Compound, Space group, System, Functional, ⁴⁷Ti isotropic hyperfine coupling constant [MHz], A_dip(⁴⁷Ti) (A∥ = A_iso + 2A_dip) [MHz], Local spin population from Voronoi analysis [electrons]
rutile TiO2, P42/mnm, "Y on Ti's site, charge 0, spin 1/2, about C1 symmetry, nucleus: Ti with 6 O at 1.83 to 2.11 Å, 2.11 Å from the atom with the most spin", PBEsol on HSE06 geometries, 1.90, -0.12, -0.018